Calculations on the (0001) surface plane of hexagonal tantalum disilicide (t_film = 6.6 Å) with GGA-PBE yield a DOS near E_F (about ±0.2 eV) of 0.836 states/eV per atom. With GGA-PBE, we obtain for the (100) surface plane of rutile vanadium dioxide (space group No. 136) (t_film = 9.2 Å) a DOS near E_F (about ±0.2 eV) of 0.402 states/eV per atom, a spin polarisation of the electronic states near the Fermi level of 97.72 % and a highest spin moment of any atom of 1.074 μ_B. With GGA-PBEsol, we obtain for the (001) surface plane of intermetallic LiAg₂ (space group No. 10) (t_film = 20.7 Å) a DOS near E_F (about ±0.2 eV) of 0.290 states/eV per atom. Calculations on the (112̄0) surface plane of MoN (molybdenum mononitride) (space group No. 194) (t_film = 5.7 Å) with GGA-PBE yield a DOS near E_F (about ±0.2 eV) of 0.566 states/eV per atom.